Co2PtNi2Al5 [P4/mmm], (110) surface, 6.0 Å film; vdW-DF2; average DOS within approximately ±0.2 eV of the Fermi level: 0.681 states/eV per atom